Computed values

1. Si: silicon with 1 Al and 1 F added, in charge state +1, structure 2f0418: r2SCAN meta-GGA E_rel (start = 0) 0.07 eV